We ran LDA on r2SCAN+rVV10 geometries on a free-standing (100) film of 6 cation layers cut from monoclinic (P21/c) ZrO2 (with 2 HF taken up on each face per 28 Å² cell) (remark: not checked against measurements) and found that its surface energy (mean of both faces, relative to the crystal and free HF at 0 K) is -0.92 J m⁻², its total energy referenced to the bulk monoclinic (P21/c) crystal and isolated HF molecules at T = 0 K is -264.8 meV per cation and its binding energy per adsorbed HF relative to the pristine film (negative for favorable binding) is -2.366 eV.

We ran one-shot HSE06 on r2SCAN+rVV10 orbitals and geometries on a substrate-free Hf0.5Zr0.5O2 film 8 cation layers thick, cut parallel to the (001) plane of the monoclinic P21/c crystal (Hf and Zr in alternate planes, with 2 × (O replaced by 2 F) on each face per 27 Å² cell) (remark: not checked against measurements) and found that its surface energy (mean of both faces, relative to the crystal and free HF and H2O at 0 K) is -0.97 J m⁻², its energy above the monoclinic bulk (space group P21/c), with HF and H2O referenced to the free molecules at 0 K is -201.8 meV per cation, its relative energy of the parent bulk polymorph, referenced to bulk monoclinic P21/c is 0.1 meV per cation, its ΔE per O → 2 F exchange vs. the bare slab (HF in, H2O out, negative if favorable) is -2.091 eV and its IP − IP_bare (each from the bulk valence band edge and averaged over both faces) is 1.76 eV.

We ran one-shot HSE06 on r2SCAN+rVV10 orbitals and geometries on an unsupported 6-cation-layer HfO2 (100) slab cleaved from the antipolar Pbca phase (indexed on a 10.0 × 5.2 × 5.0 Å cell, in-plane lattice relaxed, with areas as cut, bare) (remark: not checked against measurements) and found that its surface energy (mean of both faces) is 1.94 J m⁻², its energy measured from that of the bulk P21/c monoclinic structure is 587.1 meV per cation and its relative energy of the parent bulk polymorph, referenced to bulk monoclinic P21/c is 56.9 meV per cation.